Computed values

[PBEsol on r²SCAN+rVV10 geometries] vacuum-separated HfO2 (111) slab containing 6 cation layers and constructed from the monoclinic structure (space group P21/c), 2 Hf of the second cation layer replaced by Y, with 1 O vacancy, per 49 Å² cell, no adsorbates (remark: not checked against measurements): dissolution energy of bixbyite Y2O3 with displaced host cations forming monoclinic HfO2 = 0.147 eV per Y, change in vacuum-level offset upon doping (face nearer the dopants minus far face) = -0.76 eV
[r²SCAN on r²SCAN+rVV10 geometries] isolated slab with 6 metal-atom layers built from bulk P42/nmc Hf0.5Zr0.5O2 in the (101) orientation, indexed on a 3.6 × 3.6 × 5.2 Å cell, Hf and Zr in alternate planes, with 2 H2O taken up on each face, doped with 2 Y for Hf and 1 O vacancy per 45 Å² cell, dopants in the second cation layer at the face with the higher vacuum level before doping (remark: not checked against measurements): dissolution energy of bixbyite Y2O3 with displaced host cations forming monoclinic HfO2 = -0.353 eV per Y